First-principles data

AlBNP (Pmc2_1, No. 26), biaxial ε∥ = +1.5%, (100) plane
functional: r²SCAN
volume: 11.8 Å³ per atom

strontium barium sulfide SrBa3S4 (Cmmm, No. 65)
functional: GGA-PBEsol
volume: 30.6 Å³ per atom

barium calcium lanthanum oxide BaCaLa2O5 (Immm, No. 71)
functional: r²SCAN+D3(BJ)-ATM
volume: 17.1 Å³ per atom

CdHg3Te4 (Amm2)
functional: Stillinger-Weber (force field)
volume: 36.4 Å³ per atom